Crystal; Space group; Case; Method; Result
Ca2IrRhGe4; Amm2; Bi substituting for Ge (next to 1 Ge, 2 Ir and 1 Rh), 1 in 16; r2SCAN+SOC; density of states N(E) averaged over approximately EF ± 0.4 eV 0.403 states/eV per atom
AgCo₇Cu₂Ni₂; Cm, monoclinic; -; r2SCAN meta-GGA; "density of states N(E) averaged over approximately EF ± 0.4 eV 0.801 states/eV per atom; spin polarization ratio near the Fermi energy -65.30 %; highest spin moment of any atom 2.021 μ_B"